Computed values

α-cristobalite SiO2(101) surface with 4.9 single silanol groups per nm², band of the Si-O stretch of OH bonded to Hf and Si (one mode per cell) at the reacting site before the step O-HfBr3* + H2O → O-HfBr2(OH)* + HBr (earlier: HfBr4 binds at O-H and loses Br as HBr), cell area 1.6 nm²
functional: DFT-PBEsol
avg. bond length (stretching bonds): 1.687 Å